Computed values

CeThO4(10-13) surface (No. 164) | r2SCAN meta-GGA | surface energy per unit area 0.97 J/m2
LaO(010) surface (No. 63) | r2SCAN+rVV10 | surface energy per unit area 0.29 J/m2
Mg2CdAs2(210) surface (No. 51) | r2SCAN meta-GGA (remark: perhaps lowered by a distortion) | surface energy per unit area 0.49 J/m2
ZnAl2GeN4 (Pmn21), (230) surface | r2SCAN meta-GGA | surface energy per unit area 2.12 J/m2